Calculated properties

Crystal	Symmetry	Functional	E$_f$ [eV/atom]
TaCu2	I4/mmm	r2SCAN	0.11